Calculated properties

YCoS<sub>3</sub> in Pnma, no. 62 by r2SCAN → minimum cobalt–sulfur bond distance d<sub>min</sub> 2.23 Å, minimum yttrium–sulfur bond distance d<sub>min</sub> 2.81 Å
Cr<sub>3</sub>Pd<sub>2</sub> in C2/m, no. 12 by r2SCAN → Cr–Cr nearest-neighbor distance 2.57 Å, minimum chromium–palladium bond distance d<sub>min</sub> 2.63 Å
FePd<sub>6</sub>Bi in Fm-3m, no. 225 by r2SCAN → minimum iron–palladium bond distance d<sub>min</sub> 2.82 Å, minimum palladium–bismuth bond distance d<sub>min</sub> 2.82 Å
barium bismuth oxide (BaBiO<sub>3</sub>) in Imma, no. 74 by r2SCAN → minimum bismuth–oxygen bond distance d<sub>min</sub> 2.20 Å, minimum barium–oxygen bond distance d<sub>min</sub> 2.71 Å
ZrAl<sub>5</sub> in Cmmm, no. 65 by r2SCAN → Al–Al nearest-neighbor distance 2.83 Å, minimum zirconium–aluminum bond distance d<sub>min</sub> 2.83 Å
Hf<sub>2</sub>Pd<sub>9</sub>Sb in P4/mmm, no. 123 by r2SCAN → minimum hafnium–palladium bond distance d<sub>min</sub> 2.79 Å, Pd–Pd nearest-neighbor distance 2.80 Å, minimum palladium–antimony bond distance d<sub>min</sub> 2.82 Å
C<sub>16</sub>H<sub>28</sub>CuN<sub>4</sub>O<sub>14</sub> in P-1, no. 2 by r2SCAN+rVV10 → minimum hydrogen–oxygen bond distance d<sub>min</sub> 0.97 Å, minimum nitrogen–hydrogen bond distance d<sub>min</sub> 1.04 Å, minimum hydrogen–carbon bond distance d<sub>min</sub> 1.08 Å, minimum carbon–oxygen bond distance d<sub>min</sub> 1.25 Å, minimum nitrogen–carbon bond distance d<sub>min</sub> 1.34 Å, C–C nearest-neighbor distance 1.39 Å
Zn2In2Ga3 in C2/m by r2SCAN → Zn–Zn nearest-neighbor distance 2.50 Å, minimum zinc–gallium bond distance d<sub>min</sub> 2.66 Å, minimum zinc–indium bond distance d<sub>min</sub> 2.78 Å
MgNi<sub>4</sub>O<sub>5</sub>(O<sub>2</sub>)<sub>2</sub> in P2/c, no. 13 by r2SCAN+U → O–O nearest-neighbor distance 1.32 Å, minimum nickel–oxygen bond distance d<sub>min</sub> 1.83 Å, minimum magnesium–oxygen bond distance d<sub>min</sub> 2.09 Å
Mg<sub>2</sub>ZnSn<sub>2</sub> in Ibam, no. 72 by r2SCAN → minimum zinc–tin bond distance d<sub>min</sub> 2.80 Å, minimum magnesium–zinc bond distance d<sub>min</sub> 2.96 Å
NpAl<sub>4</sub> in Imma, no. 74 by r2SCAN → Al–Al nearest-neighbor distance 2.62 Å, minimum neptunium–aluminum bond distance d<sub>min</sub> 3.07 Å
C10H8Br2CdI2N2 in P21/c by r2SCAN+rVV10 → minimum hydrogen–carbon bond distance d<sub>min</sub> 1.08 Å, minimum nitrogen–carbon bond distance d<sub>min</sub> 1.34 Å, C–C nearest-neighbor distance 1.39 Å, minimum carbon–bromine bond distance d<sub>min</sub> 1.89 Å, minimum nitrogen–cadmium bond distance d<sub>min</sub> 2.43 Å, minimum hydrogen–iodine bond distance d<sub>min</sub> 2.80 Å
BaAu<sub>4</sub>SnSb<sub>2</sub> in P4/mmm, no. 123 by r2SCAN+rVV10 → minimum gold–antimony bond distance d<sub>min</sub> 2.75 Å, minimum gold–tin bond distance d<sub>min</sub> 2.85 Å, minimum barium–gold bond distance d<sub>min</sub> 3.65 Å
ScMo<sub>3</sub>Fe<sub>8</sub> in P3m1, no. 156 by r2SCAN → Fe–Fe nearest-neighbor distance 2.39 Å, minimum molybdenum–iron bond distance d<sub>min</sub> 2.70 Å, minimum scandium–iron bond distance d<sub>min</sub> 2.84 Å
NaLiZn<sub>2</sub>Br<sub>6</sub> in C2/c, no. 15 by r2SCAN+rVV10 → minimum zinc–bromine bond distance d<sub>min</sub> 2.36 Å, minimum lithium–bromine bond distance d<sub>min</sub> 2.63 Å, minimum sodium–bromine bond distance d<sub>min</sub> 2.86 Å
CaLa2S4 in Pnma by r2SCAN+rVV10 → minimum lanthanum–sulfur bond distance d<sub>min</sub> 2.83 Å, minimum calcium–sulfur bond distance d<sub>min</sub> 2.91 Å
Ca2MnRh4Ge3 in P-4m2 by r2SCAN → minimum rhodium–germanium bond distance d<sub>min</sub> 2.45 Å, minimum manganese–rhodium bond distance d<sub>min</sub> 2.49 Å, minimum calcium–rhodium bond distance d<sub>min</sub> 3.19 Å
Sn<sub>3</sub>SeS<sub>3</sub> in P2<sub>1</sub>/m, no. 11 by r2SCAN+rVV10 → minimum tin–sulfur bond distance d<sub>min</sub> 2.54 Å, minimum tin–selenium bond distance d<sub>min</sub> 2.64 Å
Ti<sub>5</sub>VMn<sub>6</sub> in Immm, no. 71 by r2SCAN → minimum vanadium–manganese bond distance d<sub>min</sub> 2.57 Å, minimum titanium–manganese bond distance d<sub>min</sub> 2.59 Å
Na3Nd2DySe6 in C2/m by r2SCAN+rVV10 → minimum dysprosium–selenium bond distance d<sub>min</sub> 2.87 Å, minimum neodymium–selenium bond distance d<sub>min</sub> 2.95 Å, minimum sodium–selenium bond distance d<sub>min</sub> 3.00 Å
Y<sub>5</sub>RhTe<sub>4</sub> in I4/mmm, no. 139 by r2SCAN+rVV10 → minimum yttrium–rhodium bond distance d<sub>min</sub> 2.54 Å, minimum yttrium–tellurium bond distance d<sub>min</sub> 3.07 Å
C8H9BrOS in P-1 by r2SCAN+rVV10 → minimum carbon–hydrogen bond distance d<sub>min</sub> 1.08 Å, C–C nearest-neighbor distance 1.33 Å, minimum carbon–oxygen bond distance d<sub>min</sub> 1.44 Å, minimum carbon–sulfur bond distance d<sub>min</sub> 1.83 Å, minimum carbon–bromine bond distance d<sub>min</sub> 1.98 Å
La<sub>2</sub>LuRhO<sub>6</sub> in P2<sub>1</sub>/c, no. 14 by r2SCAN → minimum rhodium–oxygen bond distance d<sub>min</sub> 2.06 Å, minimum lutetium–oxygen bond distance d<sub>min</sub> 2.17 Å, minimum lanthanum–oxygen bond distance d<sub>min</sub> 2.40 Å
Y2Ir4CuSi3 in P-4m2 by r2SCAN → minimum iridium–silicon bond distance d<sub>min</sub> 2.34 Å, minimum iridium–copper bond distance d<sub>min</sub> 2.44 Å, minimum yttrium–iridium bond distance d<sub>min</sub> 3.09 Å
MnPd<sub>3</sub>Te<sub>8</sub> in C2/m, no. 12 by r2SCAN+rVV10 → minimum palladium–tellurium bond distance d<sub>min</sub> 2.70 Å, minimum manganese–tellurium bond distance d<sub>min</sub> 2.73 Å
In2CrTeO8 in Cmmm by r2SCAN → minimum chromium–oxygen bond distance d<sub>min</sub> 1.83 Å, minimum tellurium–oxygen bond distance d<sub>min</sub> 1.90 Å, minimum indium–oxygen bond distance d<sub>min</sub> 2.11 Å
Li<sub>3</sub>PaSe<sub>4</sub> in P2/c, no. 13 by r2SCAN → minimum protactinium–selenium bond distance d<sub>min</sub> 2.69 Å, minimum lithium–selenium bond distance d<sub>min</sub> 2.70 Å
Tl<sub>3</sub>Mn<sub>2</sub>Br<sub>8</sub> in C2/m, no. 12 by r2SCAN+U+rVV10 → minimum manganese–bromine bond distance d<sub>min</sub> 2.45 Å, minimum thallium–bromine bond distance d<sub>min</sub> 3.02 Å
SrAl<sub>2</sub>P<sub>2</sub> in P6<sub>3</sub>/mmc, no. 194 by r2SCAN → minimum aluminum–phosphorus bond distance d<sub>min</sub> 2.45 Å, minimum strontium–phosphorus bond distance d<sub>min</sub> 3.06 Å
Sn4SiSe6 in Cc by r2SCAN+rVV10 → minimum silicon–selenium bond distance d<sub>min</sub> 2.23 Å, minimum tin–selenium bond distance d<sub>min</sub> 2.67 Å
CoIr2 in Pnma by r2SCAN → minimum cobalt–iridium bond distance d<sub>min</sub> 2.61 Å, Ir–Ir nearest-neighbor distance 2.63 Å
Zr<sub>3</sub>NiRhPtAl<sub>3</sub> in P-6, no. 174 by r2SCAN → minimum nickel–aluminum bond distance d<sub>min</sub> 2.46 Å, minimum platinum–aluminum bond distance d<sub>min</sub> 2.74 Å, minimum zirconium–rhodium bond distance d<sub>min</sub> 2.74 Å